Task: estimate the RPBE result for Mo at the coincidence interface of Ir(111) with Ta-terminated WC-type TaN(0001) (one solute atom per 1.02 nm², matched at 16:13 surface cells, rotated by 13.9°, TaN strained by 2.7% and 2.7%) (remark: not checked against measurements; an idealized interface, with no sites tried inside the TaN).
Answer: segregation energy from a substitutional site in bulk Ir (negative if bound) (most stable site) 0.13 eV